Calculated properties

r2SCAN meta-GGA run on cubic RhSr2(311) (Fm-3m), 10.9 Å film (remark: doubtful: the cells may differ in a second way, such as a distortion that only some of them made, so their differences needn't come from the stated change) finished: surface energy = 0.59 J/m2
optB88-vdW run on rhombohedral Bi3In3Se8 (R-3m), substitutional tellurium impurity at the bismuth site (Te_Bi), 1 in 6 (remark: doubtful: it includes the strain energy of another functional's geometry) finished: substitution energy = 1.47 eV
DFT (PBEsol) run on orthorhombic La2N4W(010) (Fddd), 10.6 Å film finished: EA = 2.89 eV
optB88-vdW run on Ge3SiC4 (Pm), neutral C-on-Ge antisite (1-fold site), 32-atom cell finished: electronic DOS in a window of about ±0.4 eV centered on the Fermi energy = 0.233 states/eV per atom
MVS run on tetragonal PdRuTi4(101) (P4/mmm), 11.7 Å film finished: electronic DOS in a window of about ±0.2 eV centered on the Fermi energy = 0.848 states/eV per atom
HSE06 hybrid DFT run on tetragonal Ga2Pt7Sn(100) (I4/mmm), 4.0 Å film finished: workfunction = 5.04 eV
DFT (PBEsol) run on tetragonal Al3CoNiRh (P4mm) finished: electronic DOS in a window of about ±0.4 eV centered on the Fermi energy = 0.417 states/eV per atom, spin polarization near E_F = 7.58 %, maximum spin magnetic moment on a single atom = 0.458 Bohr magnetons
HSE06 hybrid DFT run on Zr3Nb3C2N4 (P4mm) finished: electronic DOS in a window of about ±0.4 eV centered on the Fermi energy = 0.293 states/eV per atom
rSCAN run on tetragonal BaCa3OSb2 (I4mm) finished: atomic volume = 28.6 Å³ per atom
PBEsol+DMFT run on tetragonal CuNi4(110) (I4/m), 7.8 Å film finished: maximum PM-phase persistent d-shell moment = 0.710 Bohr magnetons, largest instantaneous d-shell moment m_inst = 1.028 Bohr magnetons, quasiparticle mass enhancement factor m*/m_b = 2.986
HSE06 hybrid DFT run on tetragonal As4Cd2GeSn(100) (I-4), 12.0 Å film finished: ionization energy = 4.99 eV
LDA (VWN) run on orthorhombic plutonium(III) bromide (PuBr3) (Cmcm), ultrathin sheet, 2 layers finished: maximum spin magnetic moment on a single atom = 4.924 Bohr magnetons